formula; symmetry; method; remark; bulk modulus [GPa]
BiInSe₂; R3̄m; SevenNet-0 (machine-learned potential); -; 27
ZrNiGe; P4/nmm; MACE-MPA-0 (machine-learned potential); -; 147
Al₃As₃InSb; Amm2; SevenNet-l3i5 (machine-learned potential); -; 58
Cs4CrS4; I-42m; MACE-MPA-0+D3(BJ) (machine-learned potential); -; 16
YbZn2P2; P-3m1; PBEsol; -; 80
FeMo₅; C2/m; MACE-MPA-0 (machine-learned potential); -; 260
Mn₃STe₂; Imm2; PET-OMat-S (machine-learned potential); not the ground state; 31
Fe₄NbV; F4̄3m; r2SCAN; doubtful: the cells may be in different spin or electronic states, so their differences needn't come from the stated change; 168
CoAg4Cu3; P3m1; MACE-MPA-0 (machine-learned potential); -; 106
AlGaPSb; P3m1; PET-OMAD-S (machine-learned potential); -; 60
Ag₇Ga; Fmmm; GFN1-xTB (tight binding); -; 99
CoCu₄W; F4̄3m; MACE-MPA-0 (machine-learned potential); -; 204
Be₄GeRu; F4̄3m; PBEsol; -; 171
W2TiSiC4; P3m1; r2SCAN; -; 219
Al₂B₂Ru; P4/mbm; SevenNet-0 (machine-learned potential); -; 220
CTe₂; Pa3̄; HSE06+D3; -; 3